First-principles data

DFT-r2SCAN run on Sc-Ru-In compound Sc4Ru3In [P4/mmm, no. 123], (210) facet finished: surface energy = 1.74 J/m²